aqueous cleavage of the P-O bond of PO(OH)2-OPO(OH)2 (a cluster model of phosphosilicate glass) by HF with H3O⁺, 3 further explicit waters, etchant at 1 mol/L, its parts already together, associative path by ωB97M-V/SMD//B3LYP-D4 (remark: this method missed its lab check) => ΔEel(separated reactants → product complex) -110.0 kJ mol⁻¹
unsupported (101) nanosheet comprising 8 cationic layers of orthorhombic Pca21-Hf0.5Zr0.5O2, polar axis c, Hf and Zr in alternate planes, with 2 H2O taken up on each face and 1 × (H⁺ taken off on the positive face and H⁺ added on the negative face) per 37 Å² cell by LDA on r2SCAN+rVV10 geometries (remark: not checked against measurements) => surface energy (mean of both faces, relative to the crystal and free H2O at 0 K) 0.13 J m⁻², E − E_ref (ref.: bulk monoclinic P21/c with isolated H2O at 0 K) 80.4 meV per cation, total energy of the corresponding bulk phase relative to the bulk m-phase (P21/c) 43.3 meV per cation, H2O adsorption energy per cell relative to the bare film (negative = favorable) -8.851 eV
WCl6 adsorbed on the clean TiN(100) surface, coverage 0.86 per nm², reacted: split into WCl4 (on N and Ti) and 2 × Cl (on Ti), 2 W-Cl bonds opened by rev-vdW-DF2 (remark: the same calculation in r2SCAN+rVV10 missed its lab check; other products may be lower) => reactive adsorption energy relative to the gas-phase molecule (negative = exothermic) -6.03 eV
reaction Ru(EtCp)* + O* → Ru(cyclo[C(CHCH3)CHCHCHCH])* + OH* on Ru(0001) by harmonic transition-state theory on r2SCAN+rVV10//rev-vdW-DF2 (remark: the same calculation in rev-vdW-DF2 missed its lab check on barriers; the barrier may be too low, as DFT didn't follow the whole path) => base-10 logarithm of the per-site forward rate constant in s⁻¹ at 200 °C and unit coverages -3.2, base-10 logarithm of the per-site forward rate constant in s⁻¹ at 300 °C and unit coverages -0.4, base-10 logarithm of the per-site forward rate constant in s⁻¹ at 400 °C and unit coverages 1.5, log10(k_rev/s⁻¹) at 300 °C, per site at unit coverages 4.7